amorphous Si₀.₈₂La₀.₁₂Al₀.₀₆O₀.₈N₀.₇₄ / r2SCAN+rVV10 (remark: a learned potential made the glass) / mass density 3.36 g/cm3
amorphous ZnO–HfO₂ (80 mol% ZnO, 20 mol% HfO₂) / r2SCAN+rVV10 (remark: a learned potential made the glass) / mass density 6.540 g/cm3 / modulus of elasticity in tension 98.133 GPa / average cation coordination number 4.570 / mean bond length ⟨d⟩ 2.013 angstrom / formation energy -2.101 eV atom⁻¹
amorphous TiO₂–Bi₂O₃ (90.1 mol% TiO₂, 9.9 mol% Bi₂O₃) / r2SCAN+rVV10 (remark: a learned potential made the glass) / mass density 4.97 g/cm3
amorphous Hf₀.₅₁Y₀.₂₈Al₀.₂₁O₀.₇₅N₀.₆₇ / r2SCAN+rVV10 (remark: a learned potential made the glass) / mass density 7.34 g/cm3
amorphous Ge₃₆Si₅Se₅₉ (at.%) / r2SCAN+rVV10 (remark: a learned potential made the glass) / mass density 4.378 g/cm3 / modulus of elasticity in tension 20.859 GPa / average number of nearest neighbors per atom 2.783 / mean bond length ⟨d⟩ 2.416 angstrom / formation energy -0.199 eV atom⁻¹
amorphous Nb₂O₅–TiO₂ (33.3 mol% Nb₂O₅, 66.7 mol% TiO₂) / r2SCAN+rVV10 (remark: a learned potential made the glass) / mass density 4.28 g/cm3
amorphous SiO₂–SrO–La₂O₃–MgO (51.9 mol% SiO₂, 31.7 mol% SrO, 5.8 mol% La₂O₃, 10.6 mol% MgO) / a learned potential / mass density 3.657 g/cm3 / atom density 67.975 atoms/nm³ / average cation coordination number 5.327
amorphous SiO₂–ZrO₂–B₂O₃ (75.9 mol% SiO₂, 21.5 mol% ZrO₂, 2.6 mol% B₂O₃) / r2SCAN+rVV10 (remark: a learned potential made the glass) / mass density 2.817 g/cm3 / modulus of elasticity in tension 66.037 GPa / average cation coordination number 4.217 / mean bond length ⟨d⟩ 1.720 angstrom / formation energy -3.062 eV atom⁻¹
amorphous SiO₂-GeO₂ (molar ratio 78:22) / r2SCAN+rVV10 (remark: a learned potential made the glass) / mass density 2.555 g/cm3 / modulus of elasticity in tension 62.441 GPa / average cation coordination number 4.005 / mean bond length ⟨d⟩ 1.648 angstrom / formation energy -2.694 eV atom⁻¹
amorphous Ta₂O₅–Y₂O₃–TiO₂ (55.7 mol% Ta₂O₅, 33 mol% Y₂O₃, 11.3 mol% TiO₂) / r2SCAN+rVV10 (remark: a learned potential made the glass) / mass density 7.04 g/cm3
amorphous TiO₂–Nb₂O₅–Ta₂O₅ (67.5 mol% TiO₂, 21.2 mol% Nb₂O₅, 11.3 mol% Ta₂O₅) / r2SCAN+rVV10 (remark: a learned potential made the glass) / mass density 4.87 g/cm3
amorphous Si53Zn31Zr16 oxide / r2SCAN+rVV10 (remark: a learned potential made the glass) / mass density 3.509 g/cm3 / modulus of elasticity in tension 74.135 GPa / average cation coordination number 4.296 / mean bond length ⟨d⟩ 1.830 angstrom / formation energy -2.736 eV atom⁻¹
amorphous Fe₈₄.₇Cu₀.₇Si₂.₈B₇.₈P₃.₈C₀.₂ (at.%) / r2SCAN (remark: a learned potential made the glass) / mass density 7.33 g/cm3
amorphous La41Si40Zr19 oxide / r2SCAN+rVV10 (remark: a learned potential made the glass) / mass density 4.837 g/cm3 / modulus of elasticity in tension 89.555 GPa / average cation coordination number 5.785 / mean bond length ⟨d⟩ 2.196 angstrom / formation energy -3.475 eV atom⁻¹
amorphous Hf₀.₆₆Y₀.₃₄O₁.₁₁N₀.₄₈ / r2SCAN+rVV10 (remark: a learned potential made the glass) / mass density 8.258 g/cm3 / modulus of elasticity in tension 140.397 GPa / average cation coordination number 5.987 / mean bond length ⟨d⟩ 2.193 angstrom / formation energy -3.135 eV atom⁻¹
amorphous O₆₆.₆₇Hf₃₃.₃₃ / r2SCAN+rVV10 (remark: a learned potential made the glass) / density 9.64 g/cm3